compound, theory, electronic DOS in a window of about ±0.2 eV centered on the Fermi energy [states/eV per atom], average v_F [10⁵ m/s]
AlB2-type vanadium diboride, LAK, 0.388, 5.076